{"compound": "(103) BiCe₂O₆ surface", "space_group": "I4/mmm, #139", "method": "r2SCAN+rVV10", "E_surf [J/m^2]": 0.95}
{"compound": "YSiTe3", "space_group": "P-1", "method": "r2SCAN+rVV10", "ΔHf [eV atom⁻¹]": -0.91}